Calculated properties

With r2SCAN, we obtain for F grain-boundary diffusion in fcc Ir along the Σ5 (310)[001] symmetric tilt boundary (remark: this method missed its lab check) a substitutional fluorine energy relative to the most stable fluorine state there of 0.00 eV, an energy of the F–vacancy pair on the Ir lattice sites above the F ground-state configuration there of 0.94 eV and an energy penalty for interstitial occupancy by F relative to its most stable state there of 0.10 eV.